Simulation summary

According to r2SCAN molecular dynamics, the recoil ejection of Si from the surface of α-cristobalite SiO2(101) with 4.9 Si-H per nm² (kick along the outward normal to the Si atom, which has 4 Si-O bonds to the surface and lies 2.36 Å below the highest atom, 1.63 nm² cell at 0 K, one trajectory after a recoil of 30.41 eV) has an angle of its flight from the normal (as the SiO comes clear) of 12 degrees, a kinetic energy of its lateral motion (as the SiO comes clear) of 0.05 eV, a kinetic energy of its rotation and vibration (as the SiO comes clear) of 2.60 eV, a kinetic energy of the slab (as the SiO comes clear) of 3.53 eV and a largest displacement in the slab (as the SiO comes clear) of 3.23 Å.
According to r2SCAN molecular dynamics, the recoil ejection of HfCl from the surface of initially clean amorphous HfO₂ in which O is replaced by 2 Cl, 2.5 per square nanometre (kick along the outward normal to the group HfCl as a whole with ligands that it shared with its neighbours, which has 3 Hf-O, 3 Hf-Cl and 1 Cl-Hf bonds to the surface and whose Hf lies 3.63 Å below the highest atom, 1.19 nm² cell at 0 K, one trajectory after a recoil of 19.79 eV) (remark: may be off, as the trajectory didn't conserve energy well; a learned potential made the glass) has an angle of its flight from the normal (as the HfCl4 comes clear) of 11 degrees, a kinetic energy of its lateral motion (as the HfCl4 comes clear) of 0.09 eV, a kinetic energy of its rotation and vibration (as the HfCl4 comes clear) of 2.63 eV, a kinetic energy of the slab (as the HfCl4 comes clear) of 4.66 eV and a largest displacement in the slab (as the HfCl4 comes clear) of 3.51 Å.